[r2SCAN] NbTi5O12 (space group C2/m), H(i)⁰, supercell size: 36 atoms: maximum host-atom displacement = 0.196 Å
[WC] CuTaVO6 (space group P1) (remark: not the ground state): magnetic moment = 0.1 μB per atom
[HSE06] Ba2Pd5B4 (space group C2/m), Ga(B) (9-fold site), substituted fraction x = 1/12 (remark: doubtful: it includes the strain energy of another functional's geometry): substitution energy E_sub = 0.8 eV
[r2SCAN+SOC] ZrPt6Zn5(010) surface (space group Cmmm), slab thickness = 12.0 Å: work function φ = 4.8 eV
[PBEsol] clinopyroxene NaFeGe2O6, V(Fe)⁰, 40-atom simulation cell, with respect to the elemental phases (remark: not the ground state): ΔE_f = 3.9 eV
[HSE06] NbRu3Co2Al4(110) surface (space group P4mm), slab thickness = 4.2 Å: DOS within ~0.2 eV of E_F = 0.385 states/eV per atom, spin polarization near the Fermi level = 12.57 %, highest spin moment of any atom = 1.948 μB
[LDA] 2H-SnS2 (space group P-3m1), Co substituting for Sn, 1 in 9 (remark: doubtful: it includes the strain energy of another functional's geometry): substitution energy E_sub = 0.5 eV
[r2SCAN+SOC] Sc2MoSi2 (space group P4/mbm) (remark: doubtful: it includes the strain energy of another functional's geometry): ΔH_f = -0.7 eV/atom
[r2SCAN] RhSn2 (space group I4/mcm), Pd(Rh), substituted fraction x = 1/8: substitution energy E_sub = 0.2 eV
[HISS] anti-K2NiF4-type Ca4Bi2O: calculated max. energy gap near E_F = 1.738 eV, calculated HOMO-LUMO energy gap ΔE_HL = 1.738 eV
[HSE06] MoGeSi(100) surface (space group P4/nmm), slab thickness = 5.1 Å: work function φ = 4.5 eV
[r2SCAN] CdIn2SnAs3P (space group Cm): B_0 = 59 GPa